(110)-oriented TiPdSi2 surface in Pmc21, film thickness 8.8 Å by DFT (PBEsol) => E_surf 1.22 J m⁻²
2H-WTe2 by PBE+rVV10L (remark: doubtful: it includes the strain energy of another functional's geometry) => E_f -0.06 eV/atom; vs expt.: WTe2 (Pmn21): formation enthalpy = -38 kJ/mol (single crystal, 298.15 K, fluorine combustion calorimetry)
(010)-oriented In2GaAl2As5 surface in Cm, film thickness 6.3 Å by DFT (PBE) => EA 4.66 eV
Na2LiSb in P63mc by DFT (LDA) => electron effective mass m* 0.10 m_0
InGaS2 in R3m, free-standing 2D crystal, 3 monolayers by HSE06@PBE => computed band gap Eg 1.92 eV
FeSi-type RuSi by DFT (PBEsol) => unit cell dimension a 4.695 angstrom, mass density 8.289 g/cm^3, mean nearest-neighbor separation 2.387 angstrom, shortest nearest-neighbor distance 2.387 angstrom; vs expt.: a = 4.707 Å (B20), density = 8.3 g/cm³ (cubic, T^4)
RbAgF3 in I4/mcm, Ba_Rb defect, 1/6 substitution by PET-OMat-S (machine-learned potential) => substitution energy E_sub -3.84 eV
(111)-oriented L12 PdPt3 surface, film thickness 6.9 Å by DFT (PBEsol) => electron work function 5.76 eV